HSE06 predicts that ScBiO4 (P2/c) has a calculated smallest direct gap of 2.63 eV and a calculated band gap in the presence of spin-orbit coupling of 2.64 eV.
r2SCAN+rVV10 predicts that Zr3ScC3 (C2/m) has a total magnetic moment per atom of 0.00 μB/atom.
r²SCAN gives PdMgTb (P-62m) a formation energy of -0.70 eV/atom.
r2SCAN+rVV10 gives AgBa2As (Fm-3m) a D_calc of 6.00 g/cm³ and an energy of cohesion of 3.54 eV/atom.
r2SCAN+rVV10 gives mercuric chloride (P42/mnm) a formation energy of -0.83 eV/atom. Experiment gives HgCl2 (Pnma) a formation enthalpy of -223.4 kJ/mol (298 K).
r²SCAN gives Na2Mg2NiGa4Al18Ti2O41 (C2/m) a shear elastic modulus of 91 GPa and a modulus of elasticity of 231 GPa.
r2SCAN+U predicts that K2VO8P2 (P4bm) has a ΔV/V0 on Li insertion of 2.5 %, an average lithium insertion voltage of 1.09 V, an energy of the Li-filled structure relative to competing phases of 134 meV/atom, an incorporated Li content x (atoms/f.u.) of 1 and an average binding energy Eb of Li inserted into the lattice voids of 1.09 eV.
HSE06 predicts that MgB2C2 (R-3c) has a calculated smallest direct gap of 1.40 eV.
r²SCAN predicts that vanadium pentoxide (P42/mbc) has a D_calc of 2.94 g/cm³, an energy relative to competing phases of 21 meV/atom and an energy of cohesion of 5.82 eV/atom. Experiment gives V2O5 (orthorhombic, Pmmn) a cohesive energy of 3802 kJ/mol (atomization energy at 0 K). Experiment gives V2O5 (rhombic, Pmmn) a density of 3.357 g/cm³ (291 K).
r²SCAN predicts that ordered Cs0.5Li0.5BC7 (P2/m) has a volume of 12.1 Å3/atom.
r²SCAN gives the (110) surface of Sc7RhO12 (C2/c) a surface energy σ of 1.47 J m-2.
the study of doping limits (r2SCAN+rVV10, against HSE06's band edges) gives TiLi4Se4 (Pnma) a p-type doping limit above the VBM of 0.93 eV, an E_CBM − E_pin for n-type doping of 0.94 eV and a min(n-type doping limit below CBM, p-type doping limit above VBM) of 0.93 eV.